DFT results

Task: estimate the r2SCAN+rVV10 result for InSn(BF4)F2 (C2).
Answer: CBM effective mass 1.10 m_e

Task: estimate the r2SCAN+U shifted to the HSE06 gap result for LiCeP4O12 (C2/c).
Answer: direct absorption edge (α = 1 μm⁻¹) 7.04 eV, calculated E_onset − E_g 2.20 eV, direct absorption edge (α = 10 μm⁻¹) 8.91 eV, direct absorption coefficient at 589 nm 0.00 per μm and maximum theoretical PV efficiency for a 0.5-micrometer-thick absorber (direct absorption only) 0.0 %